First-principles data

rSCAN gives Li1 Pt1 (space group No. 187) an average band velocity magnitude at E$_{F}$ of 9.313 10⁵ m/s. HSE06@PBE predicts that zircon-type LuPO$_{4}$ (space group No. 141) has a calculated direct band gap of 7.996 eV. Experiment gives it a band gap of 8.3 eV.